Calculations on H<sub>i</sub> in quartz (silica) [P3<sub>2</sub>21] (charge 0, spin 1/2, about C2 symmetry, nucleus: Si with 4 O at 1.61 Å, 2.81 Å from the atom with the most spin, mean of 2 alike) with HSE06 (remark: this charge is never the stable one; the isotropic part lacks core polarization) yield an isotropic HFCC of ²⁹Si of 1.44 MHz and a ²⁹Si anisotropic HFCC A<sub>aniso</sub> (A∥ = A<sub>iso</sub> + 2A_aniso) of -0.65 MHz.
With TASK, we obtain for an O vacancy with added H near the interface of orthorhombic Hf0.5Zr0.5O2(100) on amorphous SiO2 (in orthorhombic Hf<sub>0.5</sub>Zr<sub>0.5</sub>O<sub>2</sub>, 0.7 Å from interface 1) (remark: one site in one model; a metastable level in HSE06; the passivant doesn't stay bonded at the defect; its depth differs with its charge; the same calculation in HSE06 missed its lab check) an ε(+2/+1) − E<sub>VBM</sub> (orthorhombic Hf<sub>0.5</sub>Zr<sub>0.5</sub>O<sub>2</sub>) of 1.08 eV.
Calculations on an O atom (bonded to 2 In and 1 Ga; 3.99 Å from the defect) at an O vacancy holding two H (charge +2; as one H on metal and a hydroxyl; the missing O was bonded to 1 Ga and 2 Zn; nearest metals Ga at 1.8 Å, Zn at 2.5 Å, Zn at 2.8 Å, In at 3.1 Å and Ga at 3.7 Å) in a-InGaZnO<sub>4</sub> (low density, 4.75 g/cc) with HSE06 on r2SCAN geometries (remark: such values missed their lab check; a learned potential made the glass) yield a ¹⁷O quadrupolar coupling constant C_Q of 4.74 MHz.
With B2GP-PLYP-D3(BJ)//ωB97X-D3(BJ), we obtain for gaseous Fe(CO)3(NMe3) (name: tricarbonyl(trimethylamine)iron) (remark: not checked against measurements; spin-contaminated; a ground state's spin is unsure) an AIE of 6.11 eV.
With ωB97X-D3(BJ), we obtain for gaseous CH2Ph (name: benzyl radical) an energy of zero-point vibrations of 3.148 eV.
With r²SCAN, we obtain for Ge<sub>Zr</sub> in polar orthorhombic zirconia an unpaired-spin count for q = +2 of 0.0, an unpaired-spin count for q = +1 of 1, an unpaired-spin count for q = 0 of 0.0 and an unpaired-spin count for q = -2 of 0.0.
With PBEsol on r2SCAN geometries, we obtain for ruthenium interstitial in amorphous Ru<sub>50</sub>Ti<sub>50</sub> (relaxed from the largest voids, site-averaged) (remark: not checked against measurements; a learned potential made the glass; the glass settled further at some sites) a formation energy in the Ru-rich limit (bulk Ru reference) of -0.32 eV.
Calculations on the reaction Mo(CH2CHCH2)Cp(CO)2* → Mo(CH2CHCH)Cp(CO)2* + H* on Mo(110) precovered with 1.7 (Cp) per nm² (surface cell area 1.75 nm²) with harmonic transition-state theory on optB88-vdW//rev-vdW-DF2 (remark: the same calculation in rev-vdW-DF2 missed its lab check on clean surfaces' barriers; no saddle, as the path falls straight to the products; may be too fast, as any rise to the separated fragments isn't counted) yield a decadic logarithm of the reactive sticking coefficient at 300 °C in the absence of blocking by the layer of 0.0.
Calculations on layered hexagonal AlN co-doped with 8.33 cat% Ca and 8.33 cat% Si, held flat (fully relaxed, single Al<sub>40</sub>Ca<sub>4</sub>Si<sub>4</sub>N<sub>48</sub> SQS) with r2SCAN+rVV10 yield a volume per cation of 20.20 Å^3 and a lattice parameter ratio c/a of 1.252.
With HSE06 on r2SCAN geometries, we obtain for an O atom (bonded to 2 Ga and 2 Zn; to 1 Ga and 2 Zn without the defect; 2.74 Å from the defect) at interstitial H (charge -1; as H on metal; nearest metals Zn at 1.6 Å, Zn at 1.7 Å, Zn at 2.7 Å, Zn at 3.0 Å and Zn at 3.0 Å) in amorphous oxide with a metal composition of In:Ga:Zn = 1:3:6 (remark: such values missed their lab check; a learned potential made the glass; usually not the lowest form at this charge) a ¹⁷O quadrupolar coupling constant C_Q of -3.07 MHz.
With ωB97M-V//ωB97X-D3(BJ), we obtain for dissociative electron ionisation of an isolated TiFCl<sub>3</sub> molecule into TiFCl<sub>2</sub>⁺, atomic chlorine and 2 outgoing electrons (remark: not checked against measurements) a thermodynamic threshold (T = 0 K) of 12.97 eV.
Calculations on an O atom (bonded to 1 In and 2 Ga; 1.54 Å from the defect) at interstitial H (charge +1; as a hydroxyl; nearest metals Zn at 2.5 Å, In at 2.5 Å, Ga at 2.5 Å, Zn at 2.6 Å and In at 2.7 Å) in amorphous oxide with a metal composition of In:Ga:Zn = 1:3:2 with LAK on r2SCAN geometries (remark: such values missed their lab check; a learned potential made the glass) yield a ¹⁷O quadrupolar coupling constant C_Q of 3.29 MHz.